Computed values

Compound	Symmetry	Functional	Result
C₁₂H₂₄Br₂CaN₆O₇	C2	r2SCAN+rVV10 and r2SCAN	maximum longitudinal piezoelectric modulus e 0.15 C/m²; maximum effective transverse piezoelectric coefficient e31,f 0.23 C/m²; largest energy harvesting figure of merit e31,f²/ε 1.1 GPa
La3Ga3Al2SnO14	P321	r²SCAN	maximum longitudinal piezoelectric modulus e 0.33 C/m²; maximum d33 over all directions 3.7 pC/N; maximum shear piezoelectric coefficient d 7.6 pC/N; hydrostatic piezoelectric strain coefficient (magnitude) 0.0 pC/N; highest longitudinal piezoelectric coefficient g 20.6 mV m/N; maximum piezoelectric coupling k² for the thickness mode 0.3 %
half-Heusler LiZnP	-	r²SCAN	maximum longitudinal piezoelectric modulus e 0.76 C/m²; maximum d33 over all directions 6.2 pC/N; maximum shear piezoelectric coefficient d 10.7 pC/N; hydrostatic piezoelectric strain coefficient (magnitude) 0.0 pC/N; highest longitudinal piezoelectric coefficient g 46.6 mV m/N; maximum piezoelectric coupling k² for the thickness mode 2.9 %
BeCN2	Cm	r2SCAN+rVV10 and r2SCAN	maximum longitudinal piezoelectric modulus e 0.28 C/m²; maximum d33 over all directions 6.8 pC/N; maximum shear piezoelectric coefficient d 7.0 pC/N; hydrostatic piezoelectric strain coefficient (magnitude) 6.2 pC/N; highest longitudinal piezoelectric coefficient g 178 mV m/N; maximum piezoelectric coupling k² for the thickness mode 3.8 %
Ir1 O6 Pt1 Sr1	P312	r2SCAN and HSE06	maximum longitudinal piezoelectric modulus e 0.18 C/m²; maximum d33 over all directions 2.6 pC/N; maximum shear piezoelectric coefficient d 5.9 pC/N; hydrostatic piezoelectric strain coefficient (magnitude) 0.0 pC/N; highest longitudinal piezoelectric coefficient g 20.0 mV m/N; maximum piezoelectric coupling k² for the thickness mode 0.1 %
BaAg2GeSe2S2	C2	r2SCAN+rVV10 and r2SCAN	maximum longitudinal piezoelectric modulus e 0.19 C/m²; maximum d33 over all directions 4.5 pC/N; maximum shear piezoelectric coefficient d 12.2 pC/N; hydrostatic piezoelectric strain coefficient (magnitude) 1.8 pC/N; highest longitudinal piezoelectric coefficient g 43.6 mV m/N; maximum piezoelectric coupling k² for the thickness mode 0.4 %
huntite-type GdFe₃(BO₃)₄	-	r2SCAN+U and HSE06	maximum longitudinal piezoelectric modulus e 0.94 C/m²; maximum d33 over all directions 9.7 pC/N; maximum shear piezoelectric coefficient d 22.9 pC/N; hydrostatic piezoelectric strain coefficient (magnitude) 0.0 pC/N; highest longitudinal piezoelectric coefficient g 67.4 mV m/N; maximum piezoelectric coupling k² for the thickness mode 2.1 %
Ag1 O7 Sc1 V2	C2	r²SCAN	maximum longitudinal piezoelectric modulus e 0.34 C/m²; maximum d33 over all directions 6.9 pC/N; maximum shear piezoelectric coefficient d 18.6 pC/N; hydrostatic piezoelectric strain coefficient (magnitude) 1.2 pC/N; highest longitudinal piezoelectric coefficient g 65.0 mV m/N; maximum piezoelectric coupling k² for the thickness mode 0.6 %
Ag3 Cr1 F1 O4	P4̄3m	r²SCAN	maximum longitudinal piezoelectric modulus e 0.76 C/m²; maximum d33 over all directions 49.6 pC/N; maximum shear piezoelectric coefficient d 86.0 pC/N; hydrostatic piezoelectric strain coefficient (magnitude) 0.0 pC/N; highest longitudinal piezoelectric coefficient g 326 mV m/N; maximum piezoelectric coupling k² for the thickness mode 6.6 %
Cd2 Hg1 Mg1 Se4	I4̄2m	r2SCAN+rVV10 and r2SCAN	maximum longitudinal piezoelectric modulus e 0.29 C/m²; maximum d33 over all directions 6.6 pC/N; maximum shear piezoelectric coefficient d 11.7 pC/N; hydrostatic piezoelectric strain coefficient (magnitude) 0.0 pC/N; highest longitudinal piezoelectric coefficient g 65.7 mV m/N; maximum piezoelectric coupling k² for the thickness mode 1.0 %
Ga1 Ir1 S1	Pmn2₁	r²SCAN	maximum longitudinal piezoelectric modulus e 0.43 C/m²; maximum d33 over all directions 1.4 pC/N; maximum shear piezoelectric coefficient d 2.5 pC/N; hydrostatic piezoelectric strain coefficient (magnitude) 1.9 pC/N; highest longitudinal piezoelectric coefficient g 6.7 mV m/N; maximum piezoelectric coupling k² for the thickness mode 0.3 %
Ge1 Te4 Zn2	I4̄2m	r2SCAN+rVV10 and r2SCAN	maximum longitudinal piezoelectric modulus e 0.06 C/m²; maximum d33 over all directions 1.1 pC/N; maximum shear piezoelectric coefficient d 2.3 pC/N; hydrostatic piezoelectric strain coefficient (magnitude) 0.0 pC/N; highest longitudinal piezoelectric coefficient g 10.3 mV m/N; maximum piezoelectric coupling k² for the thickness mode 0.0 %
Li2 O2	P6̄m2	r²SCAN	maximum longitudinal piezoelectric modulus e 0.74 C/m²; maximum d33 over all directions 6.8 pC/N; maximum shear piezoelectric coefficient d 13.5 pC/N; hydrostatic piezoelectric strain coefficient (magnitude) 0.0 pC/N; highest longitudinal piezoelectric coefficient g 87.7 mV m/N; maximum piezoelectric coupling k² for the thickness mode 4.5 %
3R-WSe₂	-	r2SCAN+rVV10 and r2SCAN	maximum longitudinal piezoelectric modulus e 0.35 C/m²; maximum d33 over all directions 2.2 pC/N; maximum shear piezoelectric coefficient d 4.4 pC/N; hydrostatic piezoelectric strain coefficient (magnitude) 1.7 pC/N; highest longitudinal piezoelectric coefficient g 33.1 mV m/N; maximum piezoelectric coupling k² for the thickness mode 0.5 %
19H-SiC	P3m1	r²SCAN	maximum longitudinal piezoelectric modulus e 0.08 C/m²; maximum d33 over all directions 0.2 pC/N; maximum shear piezoelectric coefficient d 0.2 pC/N; hydrostatic piezoelectric strain coefficient (magnitude) 0.1 pC/N; highest longitudinal piezoelectric coefficient g 1.7 mV m/N; maximum piezoelectric coupling k² for the thickness mode 0.0 %
F4 H1 K1 O1 Te1	P2₁	r²SCAN	maximum longitudinal piezoelectric modulus e 0.15 C/m²; maximum d33 over all directions 8.3 pC/N; hydrostatic piezoelectric strain coefficient (magnitude) 0.5 pC/N; highest longitudinal piezoelectric coefficient g 166 mV m/N; maximum piezoelectric coupling k² for the thickness mode 1.1 %; maximum effective transverse piezoelectric coefficient e31,f 0.27 C/m²
O12 Sb5 Y3	I4̄3m	r²SCAN	maximum longitudinal piezoelectric modulus e 0.30 C/m²; maximum d33 over all directions 3.6 pC/N; maximum shear piezoelectric coefficient d 6.2 pC/N; hydrostatic piezoelectric strain coefficient (magnitude) 0.0 pC/N; highest longitudinal piezoelectric coefficient g 22.1 mV m/N; maximum piezoelectric coupling k² for the thickness mode 0.4 %
Ag1 O3 Te1 Tl1	Iba2	r2SCAN+rVV10 and r2SCAN	maximum longitudinal piezoelectric modulus e 1.02 C/m²; maximum d33 over all directions 29.1 pC/N; maximum shear piezoelectric coefficient d 27.6 pC/N; hydrostatic piezoelectric strain coefficient (magnitude) 16.5 pC/N; highest longitudinal piezoelectric coefficient g 181 mV m/N; maximum piezoelectric coupling k² for the thickness mode 15.0 %
Mg1 O8 V4	Pm	r2SCAN+U and HSE06	maximum longitudinal piezoelectric modulus e 1.10 C/m²; maximum d33 over all directions 7.1 pC/N; maximum shear piezoelectric coefficient d 14.0 pC/N; hydrostatic piezoelectric strain coefficient (magnitude) 1.3 pC/N; highest longitudinal piezoelectric coefficient g 30.6 mV m/N; maximum piezoelectric coupling k² for the thickness mode 1.4 %
CuAu-ordered InAlAs₂	-	r2SCAN+rVV10 and r2SCAN	maximum longitudinal piezoelectric modulus e 0.04 C/m²; maximum d33 over all directions 0.4 pC/N; maximum shear piezoelectric coefficient d 0.8 pC/N; hydrostatic piezoelectric strain coefficient (magnitude) 0.0 pC/N; highest longitudinal piezoelectric coefficient g 3.8 mV m/N; maximum piezoelectric coupling k² for the thickness mode 0.0 %
Ag1 S8 Sc5	F4̄3m	r²SCAN	maximum longitudinal piezoelectric modulus e 0.09 C/m²; maximum d33 over all directions 1.6 pC/N; maximum shear piezoelectric coefficient d 2.7 pC/N; hydrostatic piezoelectric strain coefficient (magnitude) 0.0 pC/N; highest longitudinal piezoelectric coefficient g 12.8 mV m/N; maximum piezoelectric coupling k² for the thickness mode 0.1 %
Li1 O5 Te1 V1	P2₁2₁2₁	r²SCAN	maximum longitudinal piezoelectric modulus e 0.60 C/m²; maximum d33 over all directions 9.3 pC/N; maximum shear piezoelectric coefficient d 24.5 pC/N; hydrostatic piezoelectric strain coefficient (magnitude) 0.0 pC/N; highest longitudinal piezoelectric coefficient g 62.1 mV m/N; maximum piezoelectric coupling k² for the thickness mode 2.9 %
Mg2 Mo1 O4	P4₁22	r2SCAN+U and HSE06	maximum longitudinal piezoelectric modulus e 0.00 C/m²; maximum d33 over all directions 0.0 pC/N; maximum shear piezoelectric coefficient d 0.6 pC/N; hydrostatic piezoelectric strain coefficient (magnitude) 0.0 pC/N; highest longitudinal piezoelectric coefficient g 0.0 mV m/N; maximum piezoelectric coupling k² for the thickness mode 0.0 %
Rb2 Se2 Te1	Cmc2₁	r2SCAN+rVV10 and r2SCAN	maximum longitudinal piezoelectric modulus e 0.71 C/m²; maximum d33 over all directions 20.4 pC/N; maximum shear piezoelectric coefficient d 33.0 pC/N; hydrostatic piezoelectric strain coefficient (magnitude) 21.8 pC/N; highest longitudinal piezoelectric coefficient g 170 mV m/N; maximum piezoelectric coupling k² for the thickness mode 11.6 %